Q: What does DFT-PBE give for NiPd₃Pt₂Si₃ [Amm2]?
A: The theoretical bandgap is 0.00 eV.

Q: What does DFT-HSE06 give for LiNbIrGa [F-43m]?
A: The theoretical bandgap is 1.00 eV.

Q: What does DFT-HSE06 give for K2Pd3S4 [Fmmm]?
A: The theoretical bandgap is 2.01 eV.

Q: What does DFT-HSE06 give for Li₃SF [R-3c]?
A: The theoretical bandgap is 5.89 eV.